Compound; Symmetry; Case; Theory; Remark; Only stable charge [e]
ordered Mg0.125Zn0.875Se; F-43m; Co_Mg, ordered alloy; HSE06; this method missed its lab check; 0.00
ordered Ga0.875Al0.125As; F-43m; Gd_Ga, ordered alloy, 24g site, CN = 4 (As), mean bond 2.46 Å; HSE06; -; 0.00
rhombohedral bismuth telluride; -; P_Bi; DD-RSH-CAM; this method missed its lab check; 0.00
ordered AlSb0.125As0.875; F-43m; In_Al, ordered alloy, 16e site, 4 As neighbours at a mean 2.48 Å; HSE06; -; 0.00
boron nitride; F-43m; K_i; r²SCAN with HSE06 band edges; "a lower state may be missing; the carriers may be the host's own; a further charge may be stable"; 1